1. Ti₃CBi (Cmcm): r²SCAN number of electrons in occupied 3d states per Ti atom 2.9, titanium 3d band centre (filled states only, Fermi level at zero) -2.02 eV, number of electrons in occupied 2p states per C atom 3.4, carbon 2p band centre (filled states only, Fermi level at zero) -3.69 eV, number of electrons in occupied 6s states per Bi atom 1.7, bismuth 6s band centre (filled states only, Fermi level at zero) -12.03 eV
2. GeV₂O₆ (P1̄): r2SCAN+U net magnetic moment μ 0.2 Bohr magnetons per atom
3. CaYCuS₃ (Pnma): r²SCAN density of states effective mass for electrons 1.5 m_e, CB effective density of states at room temperature 4.4e+19 cm⁻³, energy separation to the next conduction band 0.14 eV, effective mass of holes 1.2 m_e, DOS effective mass m*_DOS (holes) 1.1 m_e, effective valence band density of states (300 K) 3e+19 cm⁻³
4. MgRh₂Se₄ (Fd3̄m): r²SCAN heat of formation -0.8 eV atom⁻¹
5. Rb₂TlZnCl₅ (I4/mcm): r2SCAN shifted to the HSE06 gap with spin–orbit coupling photon energy hν at the 1 per micron onset of direct absorption 4.69 eV, theoretical absorption onset relative to the band gap 0.00 eV, photon energy hν at the 10 per micron onset of direct absorption 4.84 eV, direct absorption coefficient at 589 nm 0.00 per μm, limiting efficiency of a 0.5-micrometre-thick solar cell based on the direct absorption spectrum 0.0 %
6. BiNiSbO₆ (P4₂nm): r2SCAN+U average spin moment per Ni atom including induced moments 2 μ_B
7. Cs₃Hg₂F₇ (I4/mmm): r²SCAN avg. Bader charge (Cs) 0.92 e, avg. Bader charge (Hg) 1.30 e, avg. Bader charge (F) -0.76 e
8. Pd₁₂Au₃Ge (P4/mmm): r²SCAN plasma energy ħω_p 4.32 eV, v_F,rms 3.32 ×10⁵ m/s, figure of merit ρ_0λ 10.5 ×10⁻¹⁶ Ω m², smallest principal plasma frequency 4.26 eV, highest plasma frequency ω_p in any direction 4.35 eV, best-axis ρλ 10.5 ×10⁻¹⁶ Ω m²
9. YPt2Zn9 (I41/amd): r²SCAN bandgap calculated with spin–orbit coupling (SOC) 0.00 eV
10. ScPSe₄ (C2/m): r2SCAN+rVV10 DOS effective mass m*_DOS (holes) 3.1 m_e, effective valence band density of states (300 K) 1.3e+20 cm⁻³, VB1–VB2 splitting 0.20 eV
11. SrLaCuTe₂Se (Cmcm): r2SCAN+rVV10 electron effective mass 0.61 m_e
12. SrMgCu2Zn (Imm2): r²SCAN nearest-neighbour bond length d(Cu–Zn) 2.54 Å, nearest-neighbour bond length d(Mg–Cu) 2.60 Å, nearest-neighbour bond length d(Sr–Cu) 3.17 Å
13. TaNiPt₆ (Fmmm): r²SCAN DOS at the Fermi level (SOC included) 0.70 per eV per atom, E_coh (SOC) 5.76 eV atom⁻¹
14. BiFe₂SnO₆ (P1): r2SCAN+U elastic constant C44 53.8 GPa, elastic constant C55 52.8 GPa, elastic constant C66 59.4 GPa, elastic constant C14 1.8 GPa, elastic constant C15 11.6 GPa, elastic constant C16 -5.2 GPa
15. Ni4RuPt3 (C2/m): r²SCAN bulk modulus B 225 GPa
16. SrCaCuGa (Amm2): r²SCAN real part ε_1 of the complex permittivity for 633 nm light -7.8, imaginary part of the dielectric function at 633 nm 9.9
17. InNpO4 (Cmmm): r2SCAN shifted to the HSE06 gap static refractive index n(0) 2.14, high-frequency relative permittivity 4.57, refractive index at 589 nm 2.23, long-wavelength birefringence 0.392, birefringence value (Δn) at λ = 589 nm 0.536, Abbe number V_d 12
18. SrF₃ (P2₁/m): r²SCAN elastic constant C46 -4.3 GPa
19. Pd3Bi (Pmma): r²SCAN elastic constant C11 189 GPa, elastic constant C12 109 GPa, elastic constant C13 113 GPa, elastic constant C22 193 GPa, elastic constant C23 117 GPa, elastic constant C33 181 GPa
20. YScCu2Ga2 (P-3m1): r²SCAN main component V_zz of the EFG tensor at Cu 4.25 ×10²¹ V/m², EFG asymmetry parameter η at the Cu site 0.00, modulus of the copper nuclear quadrupole coupling e²Qq/h 22.6 MHz, highest NQR transition frequency for Cu 11.3 MHz, main component V_zz of the EFG tensor at Ga 9.27 ×10²¹ V/m², EFG asymmetry parameter η at the Ga site 0.00
21. NaBaMoF₆ (P312): r2SCAN+U density of states effective mass for electrons 0.35 m_e, CB effective density of states at room temperature 5.3e+18 cm⁻³, splitting between the lowest CB and the next like-spin CB 0.90 eV, spin splitting between the conduction band edges 0.23 eV, DOS effective mass m*_DOS (holes) 28 m_e, effective valence band density of states (300 K) 3.7e+21 cm⁻³
22. MgCo₂Mn₄O₁₂ (C2): r2SCAN+U+rVV10 μ_0M 0.72 T
23. YbZn3O4 (Cmmm): r²SCAN μ_0M 0.042 T, DOS spin polarization at E_F -92 %
24. Sr₂Rh₃IrSn₄ (P4̄m2): r²SCAN avg. Bader charge (Sr) 1.42 e, avg. Bader charge (Rh) -0.98 e, avg. Bader charge (Ir) -1.12 e, avg. Bader charge (Sn) 0.30 e